Calculated properties

Re at the (10-12)[1-210] symmetric tilt grain boundary in hcp Ru, substituting for Ru 2.9 Å from the boundary plane, one solute atom per 0.69 nm² / r²SCAN (remark: this method missed its lab check) / segregation energy ΔE_seg from a bulk Ru substitutional site (negative if bound): -0.05 eV